DFT results

With r2SCAN+rVV10, we obtain for the reaction C2H5* → C2H5(g) (desorption of a radical) at a surface Ga atom on otherwise clean GaAs(001)-c(4×4)α (a neighbouring As bears nothing, the dimer is the middle one of its block, 1.28 nm² cell) (remark: not checked against measurements) a desorption energy (E_des) of 1.73 eV.